First-principles data

Compound	Symmetry	System	expt.	Method	Remark	Result
Mg3ZnO4	P-43m, No. 215	-	-	DFT (PBE)	-	mean atomic volume 12.2 Å³/atom
(11-20)-oriented TiHfCN surface	R3m, No. 160	thickness t = 4.7 Å	-	DFT (PBEsol)	-	electron work function 3.56 eV
Sc5GaN6	C2/m	(100) surface, 13.5 Å film	-	DFT (PBE)	-	E_surf 1.06 J/m^2
ScAuGe	P63mc, No. 186	substitutional Pt impurity at the Au site, site fraction 1/12	-	MACE-MPA-0 (machine-learned potential)	-	substitution energy -1.07 eV
FeCoB	Pbcm, No. 57	-	-	MACE-MPA-0 (machine-learned potential)	-	lowest zone-centre optic mode frequency (negative when imaginary) 141.3 cm^-1
Ta3NbN4	Pmm2, No. 25	-	-	DFT (PBE)	-	N(E) within ~0.4 eV of EF 0.070 states/eV per atom
LaCo2B2	I4/mmm, No. 139	-	-	DFT (PBE)	-	mean atomic volume 13.3 Å³/atom
Sr8Pt3Au5As8	Amm2, No. 38	-	-	optB88-vdW	doubtful	N(E) within ~0.4 eV of EF 0.238 states/eV per atom
gallium antimonide	-	(100)-oriented slab, ~11 Å thick, outermost Sb replaced by Bi	-	DFT-LDA	-	N(E) within ~0.2 eV of EF 0.338 states/eV per atom
theta-Al2O3	C2/m	Zr substituting for Al (4-fold site), 1 in 12	undoped Al2O3 (θ, C2/m): band gap = 7.4 eV	DFT (PBEsol)	-	computed largest gap near EF 3.781 eV; computed energy gap between occupied and unoccupied states 0.425 eV
TiSi	Cmmm	neutral B interstitial, 32-atom cell, Si-rich	-	DFT (PBEsol)	-	defect formation enthalpy ΔHf 0.63 eV
(11-20)-oriented Sn2CGe surface	R3m, No. 160	thickness t = 3.9 Å	-	DFT-LDA	-	E_surf 0.64 J/m^2
HfZr2TiO8	I-4	-	-	mBJ	-	computed largest gap near EF 4.325 eV; computed energy gap between occupied and unoccupied states 4.325 eV
YInAl10N12	P-1	-	-	DFT (PBE)	-	average distance from In to its 6 nearest neighbors 2.223 Å
HfZr3O8	I-42m, No. 121	neutral Zr vacancy (site 1 of 2), 24-atom supercell	-	DFT (PBEsol)	-	mean radial displacement of the defect's first coordination shell (positive outward) 0.223 Å; maximum host-atom displacement 0.292 Å
(10-10)-oriented InGaS3 surface	R32, No. 155	thickness t = 3.7 Å	-	DFT (PBE)	-	average nearest-neighbor distance ⟨dNN⟩ 2.385 Å; film thickness (nucleus to nucleus) 2.824 Å; smallest interatomic separation 2.299 Å
GePbN2O	Cm, No. 8	-	-	MACE-MPA-0+D3(BJ) (machine-learned potential)	-	Voigt–Reuss–Hill shear modulus 18.82 GPa; Hill-averaged Young's modulus 49.35 GPa; maximum zone-centre phonon frequency ω_max of the modelled cell 700.5 cm^-1; isotropic Poisson ratio (VRH) 0.311; aggregate compressional wave velocity VP 3.227 km s⁻¹; polycrystalline transverse sound velocity 1.691 km s⁻¹
(11-20)-oriented WC-type niobium mononitride surface	P-6m2, No. 187	thickness t = 7.4 Å	-	r2SCAN meta-GGA	-	N(E) within ~0.2 eV of EF 0.507 states/eV per atom
GaAl2P3	P3m1	(11-20) surface, 5.8 Å film	-	HSE06@PBE	-	computed lowest direct band-gap energy E_dir 1.285 eV
(100)-oriented ReCoB surface	Pnma, No. 62	thickness t = 5.6 Å	-	DFT (PBEsol)	-	electron work function 5.33 eV
HfNbN2	P-3m1, No. 164	neutral N vacancy (next to 6 Hf), 32-atom supercell	-	DFT-LDA	-	mean radial displacement of the defect's first coordination shell (positive outward) 0.019 Å; maximum host-atom displacement 0.019 Å
(10-10)-oriented hexagonal close-packed ruthenium metal surface	-	thickness t = 11.8 Å	-	DFT (PBE)	-	N(E) within ~0.2 eV of EF 1.188 states/eV per atom
In2AlAsSb2	P3m1, No. 156	neutral As-on-In antisite (next to 1 As and 3 Sb), 24-atom supercell, +2% in-plane biaxial strain, (0001)-oriented in the ordered crystal's frame, pure-element reservoirs	-	PET-OMat-S (machine-learned potential)	-	defect formation enthalpy ΔHf 1.07 eV
Ta2WSi6	-	(001)-oriented slab, ~13 Å slab cut parallel to {0001} of the hexagonal parent structure, with V occupying the outermost Ta sites	-	DFT (PBE)	-	N(E) within ~0.2 eV of EF 0.586 states/eV per atom; spin polarization P close to the Fermi level -17.06 %; maximum spin magnetic moment on a single atom 0.740 μ_B